With PBE0, we obtain for Sr2FeCuO4 (C2/m, #12) a calculated smallest direct gap of 3.528 eV and a maximum site-projected spin moment of 2.634 Bohr magnetons.
With DFT-r2SCAN, we obtain for V4TiC5 (R-3m, #166) (biaxial ε_∥ = -1%, (0001) plane) a unit-cell parameter a of 2.926 Å, a unit-cell edge length c of 36.39 Å, a crystal density of 5.756 g/cc, a mean nearest-neighbor separation of 2.069 Å, a shortest C–neighbor distance in the first coordination shell of 2.050 Å and a distance from C to its farthest first-shell neighbor of 2.121 Å.